{"compound": "non-crystalline In-Zn oxide of metal composition In:Zn = 5:1", "system": "O atom (bonded to 3 In; 2.73 Å from the defect) at two interstitial H from a split H2 (charge 0; as one H on metal and a hydroxyl; the metals nearest to either H are In at 1.8 Å, Zn at 2.3 Å, In at 2.6 Å, In at 2.8 Å and In at 3.2 Å)", "method": "HSE06 on r²SCAN geometries", "remark": "such values missed their lab check; a learned potential made the glass", "nuclear quadrupole coupling constant C_Q of ¹⁷O [MHz]": 3.29}
{"compound": "zincite (zinc(II) oxide)", "system": "Pd-on-Zn substitution (PdZn), charge 0, spin 1, about Cs symmetry, nucleus: Pd with 4 O at 2.12 to 2.14 Å, part of the defect and with the most spin", "method": "r²SCAN on HSE06 geometries", "Voronoi atomic spin population ρ [electrons]": 1.323}
{"compound": "Sc,Cl-codoped polar orthorhombic Hf₀.₅Zr₀.₅O₂ (Pca2₁) with Sc on 6.25% of cation sites and Cl on 3.12% of anion sites", "system": "stress-free, one quasi-random Hf15Zr15Sc2O62Cl2 cell", "method": "r²SCAN+rVV10", "effective coordination number of scandium": 5.9, "mean bond distance of Sc to its bonded neighbours [Å]": 2.137, "effective coordination number of hafnium": 6.7, "mean bond distance of Hf to its bonded neighbours [Å]": 2.138, "effective coordination number of zirconium": 6.6, "mean bond distance of Zr to its bonded neighbours [Å]": 2.149}
{"compound": "non-crystalline In-Ga oxide of metal composition In:Ga = 1:2", "system": "O atom (bonded to 1 In and 2 Ga at 1.82 to 2.05 Å), defect-free, quenched sample 8", "method": "HSE06 on r²SCAN geometries", "remark": "such values missed their lab check; a learned potential made the glass", "nuclear quadrupole coupling constant C_Q of ¹⁷O [MHz]": 5.00}
{"compound": "aqueous cleavage, by acid hydrolysis with H₃O⁺, of the Ti-O bond of Ti(OH)₃-OSi(OH)₃ in a cluster model of titanium silicate", "system": "3 further explicit waters, etchant at 1 mol/L, hydrolysis", "method": "ωB97M-V/SMD//B3LYP-D4", "remark": "this method missed its lab check; the metal has fewer neighbors than in many solids, so may react far more easily than its film; the metal may hold too few waters; ωB97M-V's barriers on metals are below measured ones; forms with a further bridge, which can be much lower, were left out", "ΔG‡ component at 25 °C from the electronic energy in vacuum [kJ mol⁻¹]": 132.2, "continuum solvation component of the Gibbs free energy barrier at 25 °C [kJ mol⁻¹]": -94.5, "zero-point vibrational energy (ZPVE) contribution to the Gibbs energy of activation at 25 °C [kJ mol⁻¹]": -5.2, "thermal enthalpy contribution to ΔG‡ at 25 °C [kJ mol⁻¹]": -1.9, "entropic component of the activation free energy (−TΔS, 25 °C) [kJ mol⁻¹]": 3.1}
{"compound": "(0001)-oriented β-Si₃N₄ functionalized with OH (6.0 nm⁻²) and NH (6.0 nm⁻²)", "system": "ordered monolayer of the aminosilane C10H12F5NSi (O-H* + R-SiMe2(NMe2) → O-SiMe2R* + HNMe2, R = pentafluorophenyl), 2 molecules per nm², 1 per cell", "method": "rev-vdW-DF2", "remark": "not checked against measurements; the uncoated surface has a lower, rebuilt form", "SAM formation energy per molecule vs the unfunctionalized surface and gas-phase precursor (negative if exothermic) [eV]": -1.09, "area-normalised energy of reaction between the uncoated substrate and the vapour (negative when exothermic) [eV/nm²]": -2.2}
{"compound": "amorphous In-Ga-Zn-O (In:Ga:Zn = 2:1:2)", "system": "O atom (bonded to 2 In, 1 Ga and 1 Zn; 3.25 Å from the defect) at interstitial H (charge -1; as H on metal; nearest metals Zn at 1.6 Å, In at 1.9 Å, Ga at 3.4 Å, Zn at 3.5 Å and Zn at 3.5 Å)", "method": "LAK on r²SCAN geometries", "remark": "such values missed their lab check; a learned potential made the glass; usually not the lowest form at this charge", "nuclear quadrupole coupling constant C_Q of ¹⁷O [MHz]": -1.88}
{"compound": "reaction Ni(EtCp)2(g) + 1/2 Si2H6(g) → NiSi(s) + 2 cyclo[C(CHCH3)CHCHCHCH](g) + 5/2 H2(g)", "method": "r²SCAN+rVV10//rev-vdW-DF2", "remark": "this method missed its lab check, putting depositions too far uphill", "ZPE-uncorrected reaction energy (electronic energies only) [eV]": 0.85, "Δ_rG at 200 °C, p_i = 1 bar for every gas [eV]": -1.33, "Δ_rG at 300 °C, p_i = 1 bar for every gas [eV]": -1.72, "Δ_rG at 400 °C, p_i = 1 bar for every gas [eV]": -2.10}
{"compound": "SiCl₄* dissociation to SiCl₃* + Cl* over Si-precovered, Si-terminated NbSi₂(101̄2) (13.7 adatoms/nm²)", "system": "1.53 nm² cell", "method": "harmonic transition-state theory on r²SCAN+rVV10//rev-vdW-DF2", "remark": "the same calculation in rev-vdW-DF2 missed its lab check on clean surfaces' barriers; the layer has a lower arrangement that the search missed; may be too fast, as any rise to the separated fragments isn't counted", "log₁₀ of the forward rate constant k_f (s⁻¹) at 200 °C": 7.4, "log₁₀ of the forward rate constant k_f (s⁻¹) at 300 °C": 8.2, "log₁₀ of the forward rate constant k_f (s⁻¹) at 400 °C": 8.8, "log10 of the reaction probability per incident gas molecule at 300 °C": -3.9}
{"compound": "scandium trialuminide", "space_group": "Pm3̄m", "system": "L12 structure, under a constant hydrostatic tension of 2 GPa, in tension along [111], other stresses relaxed, stress and strain counted from the hydrostatic state", "method": "GGA-PBEsol", "true axial stress σ_t under 30% tensile strain [GPa]": 13.8, "true axial stress σ_t under 32.5% tensile strain [GPa]": 13.6}
{"compound": "2H-WS2", "space_group": "P63/mmc", "system": "vacancy of S, net spin 0 μB at charge 0 and 1 μB at charge -1", "method": "DD-r²SCAN", "(0/-) acceptor level above the valence band [eV]": 1.06, "(0/-) acceptor level below the conduction band [eV]": 0.45}
{"compound": "H_i in a-In-W-O (In:W = 5:1)", "system": "charge -1, with H bonded to In at 1.93 Å, In at 2.10 Å, In at 2.17 Å, and 2.41 Å from the nearest O", "method": "r²SCAN", "remark": "a learned potential made the glass; this method's wavenumbers just missed their lab check", "frequency of the highest harmonic H mode [cm^-1]": 1311, "Bader atomic charge of H [e]": -0.49}